DFT results

| Compound | Symmetry | System | Functional | D(E) averaged from about 0.4 eV below to about 0.4 eV above EF [states/eV per atom] |
|---|---|---|---|---|
| Ti3MnPd4 | P4/mmm | neutral Ti vacancy (8-fold site), 32-atom cell | vdW-DF3-opt1 | 0.673 |